Computed values

Q: What does r²SCAN give for La5PdGa4 in P4/mmm?
A: The volume-normalised absorption cross-section of a small spherical particle in water over 400–700 nm is 18 μm²/μm³ and the volume-normalised absorption cross-section of a small spherical particle in water over 700–1350 nm is 3.8 μm²/μm³.

Q: What does r²SCAN+rVV10 give for RbInO in C2/m?
A: The volume per atom is 24.4 Å³/atom.

Q: What does r²SCAN give for BaCaGa2Si2 in P63/mmc?
A: The 11 component of the elastic stiffness tensor in Voigt notation is 142 GPa, the 12 component of the elastic stiffness tensor in Voigt notation is 37.3 GPa, the 13 component of the elastic stiffness tensor in Voigt notation is 22.1 GPa, the 33 component of the elastic stiffness tensor in Voigt notation is 80.6 GPa and the 44 component of the elastic stiffness tensor in Voigt notation is 39.3 GPa.

Task: estimate the r²SCAN result for ordered Au3In0.5Al1.5 in P2_1/m.
Answer: DOS(EF) 0.27 per eV per atom

Task: estimate the r²SCAN result for K3La(PO4)2 in P2_1/m.
Answer: 44 component of the elastic stiffness tensor in Voigt notation 11.2 GPa, 55 component of the elastic stiffness tensor in Voigt notation 29.9 GPa, 66 component of the elastic stiffness tensor in Voigt notation 23.9 GPa, 15 component of the elastic stiffness tensor in Voigt notation 2.9 GPa, 25 component of the elastic stiffness tensor in Voigt notation 3.9 GPa and 35 component of the elastic stiffness tensor in Voigt notation 2.3 GPa

Task: estimate the HSE06 result for HgInSBr in P3m1.
Answer: theoretical minimum direct band gap 1.97 eV, theoretical band gap in the presence of spin-orbit coupling 1.95 eV and theoretical Eg^dir (with SOC) 1.95 eV

Task: estimate the r²SCAN result for ZrTaNb in Imma.
Answer: average partial charge on zirconium by Bader partitioning 1.20 e, average partial charge on tantalum by Bader partitioning -0.73 e and average partial charge on niobium by Bader partitioning -0.47 e

Q: What does r²SCAN give for MgGa2Bi in P4/mmm?
A: The shear modulus G is 6.5 GPa, the Young's modulus E is 18.7 GPa, the Poisson coefficient is 0.43, the calculated density is 6.81 g/cm3, the incompressibility K is 46.0 GPa and the A^U is 4.3.

Task: estimate the r²SCAN+rVV10 shifted to the HSE06 gap result for Rb2ThS3 in C2/m.
Answer: threshold energy for direct absorption of 1 per micrometer 4.08 eV, theoretical absorption edge offset above Eg 0.25 eV, threshold energy for direct absorption of 10 per micrometer 4.23 eV, α at 589 nm (direct transitions only) 0.00 per μm and limiting efficiency of a 0.5-micrometre-thick solar cell based on the direct absorption spectrum 0.0 %

Q: What does r²SCAN+rVV10 give for Cs3LiPu2Br9 in P-3m1?
A: The theoretical E_gap is 0.00 eV.

Task: estimate the r²SCAN result for Sr2Cu3AuSb4 in P-4m2.
Answer: nearest-neighbour Cu–Sb distance 2.56 Å, nearest-neighbour Au–Sb distance 2.75 Å and nearest-neighbour Sr–Sb distance 3.46 Å

Q: What does r²SCAN give for LaPd4Sb in Cmmm?
A: The reflectance at a wavelength of 450 nm is 45 %, the reflectance at a wavelength of 550 nm is 50 %, the reflectance at a wavelength of 633 nm is 57 % and the reflectance at a wavelength of 650 nm is 58 %.